Computed values

zinc-blende indium monoarsenide in F-43m, No. 216, biaxial ε_∥ = +0.75%, (110) plane; GGA-PBEsol; computed band gap: 0.00 eV; vs measured: unstrained InAs (sphalerite, F-43m): band gap = 0.36 eV (at Γ)
CoNi2Ru in Cmmm, No. 65; GGA-PBEsol; computed band gap: 0.00 eV